Task: estimate the DFT (LDA) result for CoNi6Ga (P4/mmm).
Answer: magnetic moment 0.53 Bohr magnetons per atom

Q: What does DFT (LDA) give for Pt3Al (Pm-3m)?
A: The average DOS within approximately ±0.2 eV of the Fermi level is 0.673 states/eV per atom and the mean Fermi speed is 3.838 10⁵ m/s.

Task: estimate the GW (G0W0 from HSE06) result for CaZrN2 (No. 166) (with the lattice vectors of SrZrN2).
Answer: calculated minimum vertical band gap 2.316 eV

Task: estimate the optPBE-vdW result for KCO2H (No. 63) (+2% isotropic strain within the (100) plane).
Answer: cell volume per atom 14.4 Å³/atom